First-principles data

Formula; Space group; Functional; Mass density [g cm⁻³]; Energy above the convex hull of competing phases [meV/atom]; Atomization energy per atom [eV atom⁻¹]
BaIrF6; R-3; DFT-r2SCAN; 6.43; -118; 4.53